Ti2CuAl3 in P6_3/mmc; GGA-PBEsol; density of states within about 0.4 eV of the Fermi energy 0.819 states/eV per atom; spin polarization P close to the Fermi level -6.06 %; VRH shear modulus G 94.23 GPa; aggregate Young's modulus Y (VRH) 226.2 GPa; C11 255.0 GPa; C12 53.56 GPa
Mo3W5Cr in Imm2; r2SCAN meta-GGA; density of states within about 0.4 eV of the Fermi energy 0.520 states/eV per atom; ΔH_mix relative to Mo8Cr (I4/mmm) and W8Cr (I4/mmm) -3.236 meV atom⁻¹
Ir4Ga3Al in P4/mmm, neutral He interstitial, 32-atom cell; GGA-PBEsol (remark: doubtful); density of states within about 0.4 eV of the Fermi energy 0.274 states/eV per atom
ScTiMn4 in F-43m; MS0 (remark: doubtful); density of states within about 0.4 eV of the Fermi energy 0.591 states/eV per atom; spin polarization P close to the Fermi level -3.94 %; highest spin magnetic moment among all atomic sites 1.290 μB
CuZn15 in P-6m2, Ga-on-Zn substitution (site 1 of 5), site fraction 1/45; r²SCAN+rVV10 (remark: doubtful); density of states within about 0.4 eV of the Fermi energy 0.174 states/eV per atom
Au2Cu2Sn3Bi in P3m1; GGA-PBEsol; density of states within about 0.4 eV of the Fermi energy 0.411 states/eV per atom
Nb4InC2P in P-6m2, Cl-on-P substitution, site fraction 1/4; SOGGA; density of states within about 0.4 eV of the Fermi energy 0.402 states/eV per atom
Cu2In2Sb in C2/m; DFT-LDA; density of states within about 0.4 eV of the Fermi energy 0.390 states/eV per atom
La8Rh3Co in R-3m, Sr substituting for La (next to 3 Rh), 1 in 16; r2SCAN meta-GGA; density of states within about 0.4 eV of the Fermi energy 0.892 states/eV per atom
InCoF6 in R-3, neutral antisite Co on the In sublattice, supercell of 32 atoms; GGA-PBEsol; density of states within about 0.4 eV of the Fermi energy 0.596 states/eV per atom; spin polarization P close to the Fermi level -81.47 %; net spin magnetisation per cell 19.6 μB; highest spin magnetic moment among all atomic sites 3.090 μB
WMo2Ru5 in Fmm2, neutral antisite Ru on the Mo sublattice, supercell of 32 atoms; GAM; density of states within about 0.4 eV of the Fermi energy 0.874 states/eV per atom
Sc2MoGa5 in I4mm, neutral Mo vacancy, supercell of 32 atoms; DFT-LDA; density of states within about 0.4 eV of the Fermi energy 0.447 states/eV per atom
Mg2Sc3Ni3 in P63/mcm, Mn substituting for Ni, 1 in 12; HSE12s; density of states within about 0.4 eV of the Fermi energy 0.609 states/eV per atom; spin polarization P close to the Fermi level -7.84 %; net spin magnetisation per cell 5.015 μB; highest spin magnetic moment among all atomic sites 4.439 μB
IrCo2Al3 in P4/mmm; r2SCAN meta-GGA; density of states within about 0.4 eV of the Fermi energy 0.281 states/eV per atom; spin polarization P close to the Fermi level 40.11 %; highest spin magnetic moment among all atomic sites 0.379 μB
AuAsTe4 in C2/m; HSE06 hybrid DFT; density of states within about 0.4 eV of the Fermi energy 0.465 states/eV per atom
Cr23C6 in Fm-3m; SCAN; density of states within about 0.4 eV of the Fermi energy 0.781 states/eV per atom
EuGe2-type BaSi2; DFT-LDA; density of states within about 0.4 eV of the Fermi energy 0.371 states/eV per atom
YbCuSb in Cmc2_1, Bi-on-Sb substitution, site fraction 1/8; HSE06 hybrid DFT; density of states within about 0.4 eV of the Fermi energy 0.061 states/eV per atom
Ti4RhCo in P4/mmm, neutral antisite Rh on the Co sublattice, supercell of 24 atoms; GGA-PBEsol; density of states within about 0.4 eV of the Fermi energy 0.763 states/eV per atom; spin polarization P close to the Fermi level 0.50 %
Nb2VSi2 in P4/mbm; AM05; density of states within about 0.4 eV of the Fermi energy 0.694 states/eV per atom
Cr3Au5 in Cmmm; r2SCAN meta-GGA (remark: not the ground state); density of states within about 0.4 eV of the Fermi energy 0.557 states/eV per atom; spin polarization P close to the Fermi level 42.41 %; highest spin magnetic moment among all atomic sites 3.997 μB
ordered W0.8Mo0.2C in P-6m2, Ti-on-W substitution (site 1 of 2), site fraction 1/16; r2SCAN meta-GGA; density of states within about 0.4 eV of the Fermi energy 0.236 states/eV per atom
hexagonal close-packed Ti; BEEF-vdW; density of states within about 0.4 eV of the Fermi energy 1.359 states/eV per atom
Sr3Nb4O12 in Im-3, W-on-Nb substitution, site fraction 1/8; HSEsol; density of states within about 0.4 eV of the Fermi energy 0.165 states/eV per atom
HfAu2 in I4/mmm; GGA-PBEsol; density of states within about 0.4 eV of the Fermi energy 0.451 states/eV per atom
Sr2Cu3Se2O2 in I4/mmm, neutral Sr vacancy, supercell of 36 atoms; HSE12 (remark: doubtful: a missing or small moment may come from starting with too little spin, or none); density of states within about 0.4 eV of the Fermi energy 0.258 states/eV per atom
Nb4CoPtAl6 in P-3m1; r2SCAN meta-GGA; density of states within about 0.4 eV of the Fermi energy 0.544 states/eV per atom; ΔH_mix relative to Nb2CoAl3 (P63/mmc) and Nb2PtAl3 (P63/mmc) -1.235 meV atom⁻¹
Sc2Pd3Au4 in C2/m; HSE12; density of states within about 0.4 eV of the Fermi energy 0.341 states/eV per atom
RhCu2Al3 in P4/mmm, Si-on-Al substitution (next to 6 Al, 4 Cu and 4 Rh), site fraction 1/12; r2SCAN meta-GGA; density of states within about 0.4 eV of the Fermi energy 0.319 states/eV per atom
Ba2Pt6SnGe in C2/m, neutral interstitial H, supercell of 30 atoms; HISS; density of states within about 0.4 eV of the Fermi energy 0.269 states/eV per atom
Heusler TiCu2In in Fm-3m, neutral antisite Cu on the In sublattice, supercell of 32 atoms; GGA-PBEsol; density of states within about 0.4 eV of the Fermi energy 0.467 states/eV per atom
Sr4MgLa in Amm2; GGA-PBEsol; density of states within about 0.4 eV of the Fermi energy 1.469 states/eV per atom